DFT results

## rock salt MgO, substitutional Pt impurity at the Mg site, neutral defect with 2 unpaired electrons
DFT-PBEsol results
isotropic on-site force constant of Pt: 15.2 eV/Å²

## isolated neutral Be–Tc atom pair, zero of energy at infinitely separated atoms, lowest electronic state obtained
scalar-relativistic ωB97M-V results
remark: not checked against measurements
pair potential V(r) at r = 0.1 Å: 11639.3 eV
pair potential V(r) at r = 0.125 Å: 8010.6 eV
pair potential V(r) at r = 0.15 Å: 5790.5 eV
pair potential V(r) at r = 0.2 Å: 3389.5 eV
pair potential V(r) at r = 0.25 Å: 2202.0 eV
pair potential V(r) at r = 0.3 Å: 1492.3 eV

## reaction NiHI(g) → NiH(g) + I(g)
CCSD(T)//ωB97X-D3(BJ) results
remark: not checked against measurements
bond strength (BDE, 0 K): 2.14 eV

## gaseous FeH(CO), name: carbonylhydridoiron
ωB97M-V//ωB97X-D3(BJ) results
Fe 3d character of the orbital vacated on vertical ionization: 81 %
C 2p character of the orbital vacated on vertical ionization: 9 %
O 2p character of the orbital vacated on vertical ionization: 8 %
RMS radius of the vertically ionized orbital: 1.2 Å

## gaseous SiClBr2, name: dibromochlorosilyl radical
ωB97M-V//ωB97X-D3(BJ) results
E(cation, optimized) − E(cation, neutral geometry): -1.18 eV
anion relaxation energy (E_relaxed − E_neutral geometry): -0.98 eV

## rutile SnO2, substitutional F impurity at the O site next to a Sn vacancy, charge state -3
DFT-r2SCAN results
atoms-in-molecules (AIM) charge of one tin atom 4.7 Å from the defect's center: 2.55 e

## the reaction AlCl3* + CoCl2* → AlCl4* + CoCl* on Al/Co-terminated CoAl(110)
harmonic transition-state theory on RPBE//rev-vdW-DF2 results
remark: a bond is so stretched that an adsorbate may be little more than its pieces; the program warned about an electronic state; may include the slab's own magnetism; only an estimate, as no saddle converged
log10(k_rev/s⁻¹) at 300 °C, per site at unit coverages: -3.3

## a-InGaO (In:Ga = 3:1), O atom (bonded to 2 In and 1 Ga at 1.89 to 2.15 Å), defect-free quenched configuration #1
HSE06 on r²SCAN geometries results
remark: such values missed their lab check; a learned potential made the glass
C_Q(¹⁷O): 4.03 MHz

## first transition state in the aqueous cleavage of the Sn-O bond of Sn(OH)3-OIn(OH)2(H2O) (a cluster model of an oxide of In, Ga, Zn or Sn, such as IGZO or ITO) by H3PO4, 3 further explicit waters, etchant at 1 mol/L, a path on which the metal first binds the new group; at this point: Sn-O forms
ωB97M-V/SMD//B3LYP-D4 results
Wiberg bond order (WBO) of the tin–oxygen bond to the leaving group: 0.46
partial charge on the central Sn from IAO population analysis: 1.96 e
partial charge on the leaving oxygen from intrinsic atomic orbital analysis: -0.86 e
WBI of the forming Sn–O bond: 0.07

## acetone adsorbed on α-cristobalite SiO2(101) with 4.9 single silanols per nm², molecular adsorption, coverage 0.61 nm⁻²
ωB97M-V//r²SCAN+rVV10 results
remark: the same calculation in r2SCAN+rVV10 missed its lab check
ΔE_ads (negative means binding): -0.83 eV

## reaction AlH3(N(CH3)3)* → AlH3* + N(CH3)3* on Al/Ni-terminated NiAl(110) precovered with 1.2 acac per nm², 1.64 nm² cell, acac: acetylacetonate
harmonic transition-state theory on RPBE//rev-vdW-DF2 results
remark: only an estimate, as no saddle converged; may be too fast, as any rise to the separated fragments isn't counted
log10 of the forward rate constant in s⁻¹ at 200 °C: 8.6
log10 of the forward rate constant in s⁻¹ at 300 °C: 9.5
log10 of the forward rate constant in s⁻¹ at 400 °C: 10.1
log10 of the unblocked reaction probability per gas-surface encounter at 300 °C (no blocking by the layer): -0.4

## CoO(tmeda) adsorbed on Co(0001), tmeda: tetramethylethylenediamine
rev-vdW-DF2 results
net atoms-in-molecules (AIM) charge of the adsorbate: -0.28 e
work function change upon adsorption at one adsorbate per 1.33 nm²: -1.76 eV
upper end of the adsorbate's harmonic vibrational spectrum: 3030 1/cm

## a-HfO2 with a surface OH coverage of 6.7 per nm², reaction O-H* + HfCp(NMe2)3 → O-Hf(C5H5)(NMe2)2* + HNMe2 (HfCp(NMe2)3 = (cyclopentadienyl)tris(dimethylamido)hafnium) at a full inhibitor layer of butyltrihydroxysilane (bound by Si(nBu)(OH)3 + OH* → SiC4H11O3* + H2O; 4.2 per nm²), supercell area of 1.19 nm²
optB88-vdW//r²SCAN+rVV10 results
remark: not checked against measurements; from a constrained structure, not a true saddle; one patch of a glass that a learned potential made; the reference layer relaxed to a lower form
ΔE‡ relative to the separated reactants: 6.23 eV
activation barrier from the adsorbed state: 7.33 eV
ΔETS = ETS(with inhibitor) − ETS(without inhibitor), best site on each surface: 7.97 eV

## non-crystalline In–Ga–Zn oxide with [In]:[Ga]:[Zn] = 2:1:2, O atom (of a hydroxyl; neighbours Zn at 1.94 Å (which has 4 O), Ga at 2.14 Å (5 O), In at 2.25 Å (4 O); H at 1.001 Å; 1.0 Å from the defect) at interstitial H (charge -1; as a hydroxyl; nearest metals Zn at 2.4 Å, Ga at 2.5 Å, Ga at 2.6 Å, In at 2.8 Å and Ga at 2.8 Å)
HSE06 on r²SCAN geometries results
remark: such values missed their lab check; a learned potential made the glass; the structure isn't a minimum in HSE06; it may ionize in a larger cell; metals trap two of the electrons, and in HSE06 such forms are almost never as stable as charge +1; includes a lasting rearrangement of the glass
C_Q(¹⁷O): -3.77 MHz
asymmetry parameter of the nuclear quadrupole interaction: 0.33

## non-crystalline Al2O3 carrying 7.2 fluorine atoms per nm² of surface, F atom (in F6Mo; bonded to Mo; one of 2 alike) of reacted MoF6 (turned into F6MoO (with O from the slab, on Al)), adsorbed at an areal density of 0.90/nm²
r²SCAN ΔSCF on r²SCAN+rVV10 geometries results
remark: not checked against measurements; one small patch, and a learned potential made the glass; the surface is metastable, as it has a lower form; other products may be lower; less sure, as electrons probably drifted into a level that the hole pulls down
chemical shift ΔEb of the fluorine 1s binding energy relative to fluorine bonded to molybdenum in MoF6 vapour: -1.04 eV
screening contribution to the F 1s binding energy shift with respect to F bound to Mo in gaseous MoF6: -0.98 eV

## H-covered Si(001)-2×1, band of the Ge-H stretch of GeH2 bonded to two Si (the lower in wavenumber of 2 such; one mode per cell) at the reacting site before the step H* + H* → H2(g) (with both atoms from the first of two neighbouring top atoms that aren't dimerised (SiH-H and GeH-H); each site atom also has an outer H), 2.4 nm² cell
DFT-PBEsol results
remark: not checked against measurements; rough, from few k-points
per-cell infrared absorption intensity summed over x and y in the surface plane: 190 km/mol

## Pt (Fm-3m), coherent (111) twin boundary, 3% tensile strain normal to the plane, including the work done against the constant normal stress
PBEsol on r²SCAN geometries results
remark: not checked against measurements
planar fault energy: 120 mJ/m²

## Ru(0001) (clean surface), ordered monolayer of the carboxylic acid C11H5F17O2 (R-COOH → RCOO* + ½ H2, R = 1H,1H,2H,2H-perfluorodecyl), Γ = 3.17 molecules nm⁻², 2/cell
BEEF-vdW on rev-vdW-DF2 geometries results
remark: this kind of calculation missed its lab check; such changes were mostly too negative
work function difference (coated minus uncoated): 0.10 eV

## CpH adsorbed on Si-terminated TaSi2(10-12)
optB88-vdW//rev-vdW-DF2 results
remark: the same calculation in rev-vdW-DF2 missed its lab check
binding energy to the surface (negative if bound): -1.24 eV
formation energy referenced to gas-phase CH4 and H2: 4.74 eV

## bixbyite In2O3 (Ia-3), vanadium (V, which isn't a vacancy) on In's site, on the In site with 6 O neighbours at a mean 2.19 Å, net spin 0 μB at charge +2 and 1 μB at charge +1
r²SCAN + one-dimensional multiphonon theory with HSE06 coupling results
remark: the host also self-traps holes; the repulsion is overstated; such values missed their lab check badly, and real capture can be far faster
hole trapping cross-section at room temperature, direct multiphonon mechanism, trap charge +1 before capture: 2e-22 cm²

## nitrogen incorporated in place of oxygen in an amorphous oxide of In, Ga and Zn in the atomic ratio 1:1:2
DFT-r2SCAN results
remark: a learned potential made the glass; not checked against measurements, and a related check on crystals missed
std. dev. of the charge-state transition level ε(+1/-1) over sites: 0.32 eV
standard deviation σ of the site-resolved (+1/-1) charge-state transition levels referenced to the valence-band maximum: 0.31 eV

## the reaction MoCl5* → MoCl4* + Cl* on Mo(110) precovered with 8.0 Cl per nm², 1.12 nm² cell
rev-vdW-DF2 results
remark: this method missed its lab check on clean surfaces' barriers; the barrier may be too high, as the path starts above the reactants' lowest state; the layer rearranges into a higher form than its reference, and a lower one may exist; the barrier may be too low, as DFT didn't follow the whole path; the clean surface's value is doubtful; it binds differently on the clean surface
ΔETS relative to the clean surface (gas-phase reference for both): 5.78 eV

## a 4-layer stack of H-MoTe2 in AbA CaC AcA CbC stacking, sites lettered from the bottom, anions in capitals
DFT (LDA) results
remark: not checked against measurements; the LDA lacks long-range dispersion
per-interface interlayer cohesive energy: 14.25 meV Å⁻²

## reaction SeCl3(g) → SeCl2(g) + Cl(g)
B2GP-PLYP-D3(BJ)//ωB97X-D3(BJ) results
remark: not checked against measurements
bond strength (BDE, 0 K): 1.06 eV

## amorphous phase of InGaZnO4 (270 K/ps quench), Zn atom (bonded to 4 O; 2.97 Å from the defect) at an O vacancy holding one H (charge -1; as H on metal; the missing O was bonded to 1 In and 2 Ga; nearest metals Ga at 1.7 Å, Ga at 1.8 Å, In at 2.5 Å, Ga at 3.4 Å and Zn at 3.4 Å)
DFT-r2SCAN results
remark: not checked against measurements; a learned potential made the glass; metals trap two of the electrons, and in HSE06 such forms are almost never as stable as charge +1; includes a lasting rearrangement of the glass; without the cell's charged background, about 0.2 eV higher per unit of positive charge; with the core hole its sign may differ
Zn 1s binding energy shift in the initial-state approximation, relative to the Zn mean in the pristine film: -0.23 eV
Zn 1s BE shift (initial state only, same atom, defective minus pristine): 0.04 eV

## gas-phase reaction Zr(NEtMe)(OMe)3 → ZrH(OMe)3 + MeN=CHMe
PBE0-D3(BJ) results
remark: not checked against measurements
ΔrH(298 K): 178.0 kJ mol⁻¹
ΔS of reaction at T = 298 K and p = 1 bar: 171 J/(mol K)

## Cu (Fm-3m), diffusion of interstitial O, O2 atmosphere at 1 bar, treated as a dilute solid solution with no compound precipitation
RPBE + harmonic transition-state theory on rescaled r²SCAN geometries and vibrations results
remark: the same calculation in r2SCAN missed its lab check on diffusivities
log₁₀[Φ/(atoms m⁻¹ s⁻¹)] at 100 °C: 5.4
log₁₀[Φ/(atoms m⁻¹ s⁻¹)] at 400 °C: 11.0
log₁₀[Φ/(atoms m⁻¹ s⁻¹)] at 800 °C: 13.7

## breakup of the free negative ion CoI(CO)3⁻ into Co(CO)3 and I⁻ fragments
ωB97M-V//ωB97X-D3(BJ) results
remark: not checked against measurements
E_diss at 0 K: 1.45 eV

## organosilicate glass (SiCOH) with one methyl group to each Si (modelled as Si22C22O33H66), reaction Si-CH3 + NH3 → Si-NH2 + CH4 of one molecule with one Si-CH3 bond, at one 1.85 Å bond picked as typical, with the attacked Si bonded to 3 O and 1 C, and the leaving C to 3 H and 1 Si at angles of 110°, 111° and 112° to the bond
r²SCAN+rVV10 results
remark: the glass is a bond-switching model
zero-point contribution to the precursor-state energy (referenced to the gas-phase molecule and pristine glass): 0.12 eV
transition-state ΔZPE with respect to the free molecule and the bare glass: -0.06 eV
zero-point contribution to the reaction energy (referenced to the isolated molecule and the empty glass, by-product in the gas phase): -0.01 eV

## pseudomorphic Ta on TiN(111), θ_O = 1 ML on the sites of the next N plane
r²SCAN+rVV10 results
remark: this method missed its lab check on wetting; an idealized termination
wetting energy per atom for monolayer 1 (relative to unstrained bulk metal, negative if wetting is favorable): 1.45 eV
energy per atom to add ML 2, referenced to strain-free bulk metal: 0.00 eV
energy per atom to add ML 3, referenced to strain-free bulk metal: 0.06 eV
areal energy cost of depositing the first monolayer from the bulk metal (negative if favorable): 3.02 J/m2
monolayer binding energy per adatom, relative to atoms in vacuum, for the first ML (> 0 if bound): 6.85 eV

## Cl-terminated Si(001)-(2×1) with a subsurface Ge neighbour (one atom, just below the reaction site), reaction H2(g) + Cl* → H* + HCl(g) (exchange with a surface group; the two bonds swap partners) at a surface Si atom, surface supercell of 2.36 nm²
RPBE//r²SCAN+rVV10 results
remark: not checked against measurements
adsorption energy before reaction (negative if bound): 0.01 eV
E_rxn (separated products vs. separated reactants): 0.51 eV
reaction energy to the adsorbed product state, referenced to the separated reactants, before desorption: 0.55 eV
desorption energy E_des (gaseous product): -0.04 eV

## the reaction Al(N(CH3)2)3* + RuF5* → Al(N(CH3)2)3F* + RuF4* on Al-terminated RuAl(100)
RPBE//rev-vdW-DF2 results
remark: this method puts whole depositions too far uphill
reaction energy E_rxn, non-interacting separate adsorbates: -1.75 eV